Calculated properties

Calculations on Ca2IrSi (R3m) with r²SCAN+rVV10 yield a ħω_p of 4.40 eV, an rms band velocity at the Fermi level of 5.37 ×10⁵ m/s, a figure of merit ρ_0λ of 14.5 ×10⁻¹⁶ Ω m², a smallest principal plasma frequency of 2.92 eV, a maximum plasma energy ħω_p of 4.98 eV and a resistivity × MFP along the best axis of 11.8 ×10⁻¹⁶ Ω m². Calculations on NaLiTb2Se4 (Imma) with DFT-r2SCAN yield a valence-band separation E_v1 − E_v2 of 0.00 eV. With DFT-r2SCAN, we obtain for Nb5GaAs2 (I4/mcm) a real part of the relative permittivity at 633 nm of 1.3 and an ε_2 at 633 nm of 26. Calculations on Y5Pd2Au (I4/mcm) with DFT-r2SCAN yield an occupation n_4d per Y atom of 2.0, a DOS-weighted average of E − E_F over occupied Y 4d states of -1.86 eV, an occupation n_4d per Pd atom of 9.3, a DOS-weighted average of E − E_F over occupied Pd 4d states of -3.75 eV, an occupation n_5d per Au atom of 9.6 and a DOS-weighted average of E − E_F over occupied Au 5d states of -4.86 eV. Calculations on YZrNi2 (Amm2) with DFT-r2SCAN yield a volume-normalized absorption cross section of a small nanosphere in water (400–700 nm) of 15 μm²/μm³ and a volume-normalized absorption cross section of a small nanosphere in water (700–1350 nm) of 5.3 μm²/μm³. With r²SCAN+rVV10, we obtain for BiGe4Te5 (Immm) a bare intraband plasma frequency ħω_p of 4.26 eV, a lowest principal unscreened plasma frequency of 3.93 eV, a lowest plasmon frequency of 5.92 eV, a −ε_1/ε_2 at 633 nm of 0.89, a solar absorptance α_s (opaque) of 23 % and a daylight transmittance of a 10 nm film of 9 %. With DFT-HSE06, we obtain for AgNiO(AsO4) (P-1) a calculated minimum vertical gap between the valence and conduction bands of 1.94 eV. Calculations on Ti8CN7 (Fm-3m) with DFT-r2SCAN yield a formation energy per atom of -1.84 eV atom⁻¹. With DFT-r2SCAN, we obtain for MnIr3 (Pm-3m) an interband imaginary permittivity ε″ at 0.5 eV of 162, an interband imaginary permittivity ε″ at 0.75 eV of 105, an interband imaginary permittivity ε″ at 1 eV of 66, an interband imaginary permittivity ε″ at 1.25 eV of 51, an interband imaginary permittivity ε″ at 1.5 eV of 46 and an interband imaginary permittivity ε″ at 2 eV of 31. With DFT-r2SCAN, we obtain for Nb4AuC3 (P6_3/mmc) a real part of the relative permittivity at 633 nm of -3.3 and an ε_2 at 633 nm of 26. With DFT-r2SCAN, we obtain for MgZrAs2 (R-3m) an occupation n_4d per Zr atom of 2.8, an occupation n_4s per As atom of 1.7, a DOS-weighted average of E − E_F over occupied As 4s states of -10.87 eV, an occupation n_4p per As atom of 4.3 and a DOS-weighted average of E − E_F over occupied As 4p states of -2.79 eV. Calculations on Y3SbAs2 (Immm) with DFT-HSE06 yield a calculated bandgap energy of 0.00 eV. With DFT-r2SCAN, we obtain for RbGaO2 (Pbca) a calculated minimum vertical gap between the valence and conduction bands of 3.84 eV. With r²SCAN+rVV10, we obtain for C13H17NO2S (P-1) a magnitude of C_Q(S) of 32.6 MHz and a S NQR frequency ν_NQR (highest line) of 18.8 MHz. Calculations on Ni2Cu3Zn3 (Pmmm) with DFT-r2SCAN yield an interband imaginary permittivity ε″ at 0.5 eV of 81, an interband imaginary permittivity ε″ at 0.75 eV of 38, an interband imaginary permittivity ε″ at 1 eV of 22, an interband imaginary permittivity ε″ at 1.25 eV of 16, an interband imaginary permittivity ε″ at 1.5 eV of 14 and an interband imaginary permittivity ε″ at 2 eV of 20. With DFT-r2SCAN, we obtain for the 119Sn Mössbauer parameters of Y2MgRh4Sn3 (P-4m2) a mean IS (vs. CaSnO3 or SnO2) of 1.60 mm/s.